Computed values

Formula, Space group, Case, Theory, K_0 [GPa]
CdIrF6, R-3, -, r2SCAN meta-GGA, 29
In3 Pd2 Pt1 Ta3, P-62m, -, MACE-MPA-0 (machine-learned potential), 159
Pt4 Ti5 W1, P4/mmm, -, MACE-MPA-0 (machine-learned potential), 180
Ag3 Ir4, I4/mmm, -, SevenNet-l3i5 (machine-learned potential), 179
Br3 Cs1 Pd1, P6_3/mmc, -, MACE-MPA-0 (machine-learned potential), 13
In1 Mg1 Ru1, Amm2, -, PET-MAD-S 1.6 (machine-learned potential), 107
FrCs2Ag3Sb2, R-3m, -, BEEF-vdW, 13
Ga2 Ni3 Zn3, Pmmm, -, r2SCAN meta-GGA, 147
Mn4Fe8NiPt, C2, -, MACE-MPA-0 (machine-learned potential), 118
Ru1 Si2 Zr2, Immm, -, PET-OMat-S (machine-learned potential), 166
Mo1 Nb1, C2/m, -, DFT (PBEsol), 230
Mg1 O6 Sb2, P-31m, -, SevenNet-l3i5 (machine-learned potential), 112
Ir1 Pd4 Ru1 Si3, Amm2, -, DFT (PBEsol), 214
Al2 Cu1 Ni1, P4/mmm, -, DFT (PBEsol), 152
Mo1 Nb2 S10 W1, P-4m2, -, PET-OMAD-S (machine-learned potential), 52
Li1 Rh1 S2, R-3m, -, DFT (PBEsol), 73
PbTiTeO6, P-6c2, -, MACE-MPA-0 (machine-learned potential), 88
MnPtPd2, P4/mmm, -, DFT (PBEsol), 203
Hf3W, Immm, on the lattice of Ta3W, r2SCAN meta-GGA, 209
Au1 Ba6 Zn1, I4/mmm, -, PET-MAD-S 1.6 (machine-learned potential), 14
C4 Nb3 Ta1, Pm-3m, -, DFT (PBEsol), 327
Al3 In2 P5, R3m, -, GFN1-xTB (tight binding), 69
Cr1 V1, Imma, -, HSE03, 245
Mn2CoPt2Cu3, Amm2, -, PET-OMat-S (machine-learned potential), 155
Cr1 Mo1 Pt2 Ti4, P4/mmm, constrained to the Ti4CrMoCo2 lattice, DFT (PBEsol), 283
TiMo3Co8, P3m1, -, PET-OMat-S (machine-learned potential), 189
Ge5 Nb2 Si1 Ta1, C2, -, r2SCAN meta-GGA, 162
Hf6IrCo, I4/mmm, -, MACE-MPA-0 (machine-learned potential), 129
SnSeTe, C2/m, on the lattice of PtSeTe, rVV10, 104
Ta3PdIr2, P4/mmm, -, MACE-MPA-0 (machine-learned potential), 247
CoAu2CuSn2, C2/m, -, PET-OMat-S (machine-learned potential), 96
Sc9In3N2, P-3m1, -, DFT (PBEsol), 91